Calculated properties

α-quartz SiO2 [P3221], B on Si's site next to Sn on Si's site, charge 0, spin 1/2, about C1 symmetry, nucleus: O with 1 B at 1.49 Å and 1 Si at 1.65 Å, 2.1 Å from the atom with the most spin by DD-PBE0 on HSE06 geometries => isotropic ¹⁷O hyperfine coupling a -52.1 MHz, axial ¹⁷O hyperfine coupling b (A∥ = a + 2b) -72.5 MHz, quadrupole coupling eQVzz/h of ¹⁷O 8.42 MHz, net spin on the atom (in its Voronoi cell) 0.427 electrons